DFT results

r²SCAN run on diamond cubic elemental silicon (Fd-3m), C–In complex (C_i–In_Si), charge -1, Cs symmetry, local vibrational mode: the 2nd highest of 3 finished: ¹²C→¹³C isotope shift of the harmonic frequency for the defect's C atom = -22.7 cm⁻¹, ²⁸Si→³⁰Si isotope shift of the harmonic frequency for one Si atom 1.76 Å from the defect's C = -5.1 cm⁻¹
r²SCAN run on 4H-SiC (P63mc), interstitial H next to interstitial O, 4H polytype, charge -1, Cs symmetry, local vibrational mode: the 2nd highest of 4 (remark: the structure may be metastable in r2SCAN) finished: harmonic frequency shift on replacing the defect's hydrogen with deuterium = -380.0 cm⁻¹, H/D wavenumber ratio in the harmonic approximation on deuteration of the defect = 1.355
r²SCAN run on monoclinic HfO2 (P21/c), C on O's site next to Sc on Hf's site, charge +2, at a 3-fold site of O, C1 symmetry, local vibrational mode: the highest of 2, mainly a stretch of O-C (remark: its lab check passed, but had no case like this) finished: ¹²C→¹³C isotope shift of the harmonic frequency for the defect's C atom = -25.9 cm⁻¹, ¹⁶O → ¹⁸O isotope shift of the harmonic frequency for an O atom 1.37 Å from the defect C atom = -20.3 cm⁻¹
r²SCAN run on β-trisilicon tetranitride, C–B complex (CN–BSi), charge +2, C1 symmetry, local vibrational mode: the 2nd highest of 3 finished: change in harmonic wavenumber when the defect's boron-11 atom is replaced by boron-10 = 31.6 cm⁻¹, harmonic wavenumber shift Δν for ¹⁵N-for-¹⁴N substitution at one nitrogen atom 1.47 Å from the defect's boron = -7.6 cm⁻¹
r²SCAN run on α-quartz silicon dioxide, S–B complex (SO–BSi), charge 0, C1 symmetry, local vibrational mode: the 4th highest of 4, in a phonon gap (remark: its lab check passed, but had no case like this; may lie within the host's longitudinal optical band) finished: change in harmonic wavenumber when the defect's boron-11 atom is replaced by boron-10 = 8.5 cm⁻¹